- LiWSbO6 (space group Pbcn, no. 60): r2SCAN atomic volume 11.3 Å^3/atom
- BaYCuFeO5 (space group P4/nmm, no. 129): r2SCAN+U computed min. direct gap 1.28 eV